1. Ti2Fe3Ge (space group R-3m): hybrid DFT (HSE06) theoretical band-gap energy 0.00 eV
2. orthorhombic La₂AuScTe₅ (space group Cmc2₁, orthorhombic): r²SCAN+rVV10 DOS effective mass m_d* of the conduction band 0.57 m0, N_c at room temperature 1.1e+19 cm^-3, energy separation to the next conduction band 0.29 eV, valence-band hole effective mass 0.29 m0, valence band DOS mass 0.39 m0, effective density of states in the valence band at room temperature 6.2e+18 cm^-3
3. orthorhombic La₂Mg₄RhAg (space group Amm2, orthorhombic): DFT (r2SCAN) (remark: metallic, and in good metals electrons carry most of the heat) electronic thermal conductivity from the Wiedemann–Franz law at room temperature 15 W m-1 K-1, B/G 2.06, longitudinal wave speed c_L 4.01 km/s, v_t 2.17 km/s, average sound velocity 2.43 km/s, Debye temperature (Θ_D) 250 K, minimum lattice thermal conductivity 0.55 W m-1 K-1
4. tetragonal BaSr₂Ag₂ (space group P4/mbm, tetragonal): DFT (r2SCAN) ⟨q_Bader⟩(Ba) 0.51 e, ⟨q_Bader⟩(Sr) 1.19 e, ⟨q_Bader⟩(Ag) -1.44 e
5. orthorhombic KGa (space group Pnma, orthorhombic): DFT (r2SCAN) ΔE_f -0.12 eV per atom
6. tetragonal Ce₄Si₂O₇S₃ (space group I4₁/amd, tetragonal): DFT (r2SCAN) theoretical minimum direct energy gap 0.59 eV
7. tetragonal CaPt₂InSn (space group P4/nmm, tetragonal): DFT (r2SCAN) average volume per atom 22.2 Å³ per atom
8. CsKPH (space group P3m1): r²SCAN+rVV10 energy above hull (E_hull) 40 meV atom⁻¹, cohesive energy E_c 2.31 eV per atom, calculated density 2.85 g cm⁻³